Computed values

| compound | case | functional | remark | result |
|---|---|---|---|---|
| hydroxylated m-ZrO₂(1̄11) surface (4.5 bridging OH/nm²) | bis(ethylbenzene)molybdenum adsorbed, surface cell area 1.33 nm² | transition-state theory on r2SCAN+rVV10 | not checked against measurements | Arrhenius activation energy Ea,des for desorption of the intact molecule, T = 250 °C 1.08 eV; log10 of the desorption prefactor of the molecularly adsorbed species in s⁻¹ at 250 °C 18.6; log10 of the rate constant for non-dissociative desorption in s⁻¹ at 150 °C 5.7; log10 of the rate constant for non-dissociative desorption in s⁻¹ at 250 °C 8.2; log10 of the rate constant for non-dissociative desorption in s⁻¹ at 350 °C 9.8; log10 of the rate constant for non-dissociative desorption in s⁻¹ at 450 °C 11.0 |
| a-Al₂O₃ slab with 7.2 surface OH per nm² | N,N-dimethylaniline adsorbed, surface cell area 1.11 nm² | transition-state theory on rev-vdW-DF2//r2SCAN+rVV10 | not checked against measurements; one patch of a glass that a learned potential made; the slab has a lower form | Arrhenius activation energy Ea,des for desorption of the intact molecule, T = 250 °C 1.12 eV; log10 of the rate constant for non-dissociative desorption in s⁻¹ at 150 °C 6.0; log10 of the rate constant for non-dissociative desorption in s⁻¹ at 250 °C 8.6; log10 of the rate constant for non-dissociative desorption in s⁻¹ at 350 °C 10.3; log10 of the rate constant for non-dissociative desorption in s⁻¹ at 450 °C 11.5 |
| Ru(0001), with a quarter layer of O in hcp hollows (2×2) | H2 adsorbed, 1.01 nm² cell | transition-state theory on r2SCAN+rVV10 | not checked against measurements | Arrhenius activation energy Ea,des for desorption of the intact molecule, T = 250 °C 0.63 eV; log10 of the desorption prefactor of the molecularly adsorbed species in s⁻¹ at 250 °C 14.8; log10 of the rate constant for non-dissociative desorption in s⁻¹ at 150 °C 7.3; log10 of the rate constant for non-dissociative desorption in s⁻¹ at 250 °C 8.7; log10 of the rate constant for non-dissociative desorption in s⁻¹ at 350 °C 9.7; log10 of the rate constant for non-dissociative desorption in s⁻¹ at 450 °C 10.4 |
| a-SiO₂ slab with 4.1 surface OH per nm² | octylphosphonic acid adsorbed, surface cell area 2.90 nm² | transition-state theory on HSE06-D3(BJ)//r2SCAN+rVV10 | not checked against measurements; one patch of a glass that a learned potential made; the slab has a lower form | Arrhenius activation energy Ea,des for desorption of the intact molecule, T = 250 °C 1.84 eV; log10 of the rate constant for non-dissociative desorption in s⁻¹ at 150 °C -0.6; log10 of the rate constant for non-dissociative desorption in s⁻¹ at 250 °C 3.6; log10 of the rate constant for non-dissociative desorption in s⁻¹ at 350 °C 6.4; log10 of the rate constant for non-dissociative desorption in s⁻¹ at 450 °C 8.4 |
| bare Cu(111) | RuO4 adsorbed on a full inhibitor layer of pivalic acid (bound by tBuCOOH → C5H9O2* + ½ H2; 3.4 per nm²), less one molecule per cell,, 1.48 nm² cell | transition-state theory on optB88-vdW//r2SCAN+rVV10 | not checked against measurements; the inhibitors move aside, over an unknown barrier; with estimated vibrations | Arrhenius activation energy Ea,des for desorption of the intact molecule, T = 250 °C 3.19 eV; log10 of the rate constant for non-dissociative desorption in s⁻¹ at 150 °C -21.0; log10 of the rate constant for non-dissociative desorption in s⁻¹ at 250 °C -13.7; log10 of the rate constant for non-dissociative desorption in s⁻¹ at 350 °C -8.8 |
| pristine W(110) | 1-hexyne adsorbed, surface cell area 1.13 nm² | transition-state theory on r2SCAN+rVV10 | - | Arrhenius activation energy Ea,des for desorption of the intact molecule, T = 250 °C 5.14 eV; log10 of the desorption prefactor of the molecularly adsorbed species in s⁻¹ at 250 °C 19.3; log10 of the rate constant for non-dissociative desorption in s⁻¹ at 150 °C -41.9; log10 of the rate constant for non-dissociative desorption in s⁻¹ at 250 °C -30.1; log10 of the rate constant for non-dissociative desorption in s⁻¹ at 350 °C -22.2; log10 of the rate constant for non-dissociative desorption in s⁻¹ at 450 °C -16.5 |
| non-crystalline Si₃N₄ with 4.3 surface NH₂ and 4.3 surface NH per square nanometer | bis(tert-butylimido)bis(dimethylamido)molybdenum adsorbed on a full inhibitor layer of acetic acid (bound by AcOH + NH2* → C2H3O2* + NH3; 4.3 per nm²), less one molecule per cell,, surface cell area 1.16 nm² | transition-state theory on ωB97M-V//r2SCAN+rVV10 | not checked against measurements; one patch of a glass that a learned potential made; the slab has a lower form; with estimated vibrations | Arrhenius activation energy Ea,des for desorption of the intact molecule, T = 250 °C 1.00 eV; log10 of the rate constant for non-dissociative desorption in s⁻¹ at 150 °C 7.8; log10 of the rate constant for non-dissociative desorption in s⁻¹ at 250 °C 10.1; log10 of the rate constant for non-dissociative desorption in s⁻¹ at 350 °C 11.6 |
| bare Mo(110) | MoO2Br2 adsorbed on a full inhibitor layer of bis(dimethylamino)dimethylsilane (bound by SiMe2(NMe2)2 → SiC6H17N2* + ½ H2; 2.0 per nm²), 1.54 nm² cell | transition-state theory on optB88-vdW//r2SCAN+rVV10 | not checked against measurements; it binds more strongly between the inhibitors; the adsorbed precursor is ionized, so this holds only at about one per cell; with estimated vibrations | Arrhenius activation energy Ea,des for desorption of the intact molecule, T = 400 °C 1.34 eV; log10 of the rate constant for non-dissociative desorption in s⁻¹ at 250 °C 4.1; log10 of the rate constant for non-dissociative desorption in s⁻¹ at 400 °C 7.0; log10 of the rate constant for non-dissociative desorption in s⁻¹ at 550 °C 8.8 |